r²SCAN+rVV10 gives ScZrTe3 (C2/m) a Vzz at the Sc nucleus of -1.02 ×10²¹ V/m², a Sc quadrupolar asymmetry parameter ηQ of 0.83, a magnitude of the Sc quadrupole coupling constant of 5.44 MHz, a highest nuclear quadrupole resonance frequency of scandium of 1.08 MHz, a Vzz at the Zr nucleus of 1.96 ×10²¹ V/m² and a Zr quadrupolar asymmetry parameter ηQ of 0.68.
r2SCAN predicts that 193Ir Mössbauer spectroscopy of TiNbRhIr (I-4m2, no. 119) has an isomer shift at Ir nuclei with respect to a metallic Ir absorber of 1.53 mm/s.
r²SCAN+rVV10 gives C26H32N2O13 (C2, no. 5) a N 2p electron count per atom (filled states) of 3.6 and a barycentre of the filled part of the N 2p band referenced to the valence band edge Ev of -5.64 eV.
r²SCAN+SOC gives Rb2TeS2 (Cmc21, no. 36) a valence-band spin splitting Δv of 0.00 meV, a spin splitting of the conduction band of 17 meV and a spin-splitting coefficient αCB of 0.56 eV Å.
r²SCAN+rVV10 gives elemental fluorine (F) (Cmce, no. 64) a hole effective mass along a of 8.5 m_e, a mh* (∥ b) of 12 m_e and a m*h,∥c of 47 m_e.
r²SCAN+rVV10 predicts that Rb3DyTm2Te6 (C2/m) (remark: 4f levels left out) has a convex hull distance ΔE_hull of 0.0 meV per atom and a mass per unit volume of 5.84 g/cm3.
r2SCAN gives ScTiFe2 (P4/mmm) a Sc magnetic moment of -0.47 μ_B, a Ti magnetic moment of -0.92 μ_B and a Fe magnetic moment of 2.42 μ_B.
r²SCAN shifted to the HSE06 gap gives Cs2Cd3F8 (C2/m) a 589 nm refractive index along an indicatrix axis inclined at 8° to a of 1.48, a refractive index n for 589 nm light polarised almost normal to the a–b plane of 1.48 and a refractive index along the b axis at 589 nm of 1.49.